First-principles data

Crystal & Space group & Method & Mean distance from As to its 4 nearest neighbours [Å] \\
\hline
Mg4Bi2AsPO12 & Amm2 & r2SCAN & 1.676 \\